First-principles data

With r²SCAN+rVV10, we obtain for LiInNpCl6 (P-31c) a volume of 29 Å³ per atom.
With r2SCAN, we obtain for the Nd-Co-Al compound Nd<sub>2</sub>Co<sub>3</sub>Al<sub>9</sub> (Cmcm) a volume of 16 Å³ per atom.
Calculations on the Ba-Ag-In compound Ba<sub>3</sub>Ag<sub>3</sub>In<sub>8</sub> (Immm) with r2SCAN yield a volume of 28 Å³ per atom.
Calculations on diopside-type MgCaGe<sub>2</sub>O<sub>6</sub> with r2SCAN yield a volume of 12 Å³ per atom.
Calculations on the Hf-Pt compound HfPt<sub>2</sub> (Cmcm) with r2SCAN yield a volume of 17 Å³ per atom.
With r²SCAN+rVV10, we obtain for Na2PuSn3Se6 (C2/m) a volume of 26 Å³ per atom.
Calculations on Cu2Si (Cmcm) with r2SCAN yield a volume of 12 Å³ per atom.
Calculations on Ti3Mn2Ga (P4/mmm) with r2SCAN yield a volume of 14 Å³ per atom.
With r2SCAN, we obtain for Hf2TiRh (P4/mmm) a volume of 18 Å³ per atom.
With r²SCAN+rVV10, we obtain for Tl<sub>2</sub>PbPaBr<sub>8</sub> (thallium lead protactinium bromide) (P2/m) a volume of 38 Å³ per atom.
Calculations on the Y-Cu-Al compound Y<sub>2</sub>CuAl<sub>8</sub> (P4/mmm) with r2SCAN yield a volume of 18 Å³ per atom.
With r²SCAN+rVV10, we obtain for RbPb<sub>2</sub>InCl<sub>8</sub> (rubidium lead indium chloride) (P2/m) a volume of 31 Å³ per atom.
With r2SCAN, we obtain for the Pt-Zr-In compound Pt<sub>2</sub>ZrIn (Pmmn) a volume of 18 Å³ per atom.
With r²SCAN+rVV10, we obtain for Tl<sub>2</sub>TmInBr<sub>6</sub> (thallium thulium indium bromide) (R3) a volume of 35 Å³ per atom.
With r2SCAN, we obtain for V<sub>4</sub>Co<sub>5</sub>Sb<sub>5</sub> (vanadium cobalt antimonide) (I-4) a volume of 17 Å³ per atom.
Calculations on CsCuMnSe<sub>3</sub> (cesium copper manganese selenide) (P2<sub>1</sub>/m) with r²SCAN+rVV10 yield a volume of 25 Å³ per atom.
With r2SCAN, we obtain for CaOs2P2 (I4/mmm) a volume of 16 Å³ per atom.
With r²SCAN+rVV10, we obtain for Tl<sub>2</sub>PaU<sub>2</sub>S<sub>6</sub> (thallium protactinium uranium sulfide) (C2/m) a volume of 29 Å³ per atom.
Calculations on MnFe3 (Pm-3n) with r2SCAN yield a volume of 12 Å³ per atom.
Calculations on KGeBr3 (P21/m) with r²SCAN+rVV10 yield a volume of 32 Å³ per atom.
Calculations on CuGe2Se4 (P-42m) with r²SCAN+rVV10 yield a volume of 24 Å³ per atom.
With r2SCAN, we obtain for the Y-Ir-Cu compound Y<sub>8</sub>IrCu<sub>2</sub> (C2/m) a volume of 26 Å³ per atom.
Calculations on Cu<sub>2</sub>CdO<sub>3</sub> (copper cadmium oxide) (Pmmn) with r2SCAN yield a volume of 12 Å³ per atom.
Calculations on YbSnP<sub>2</sub>O<sub>8</sub> (C2/c) with r2SCAN yield a volume of 13 Å³ per atom.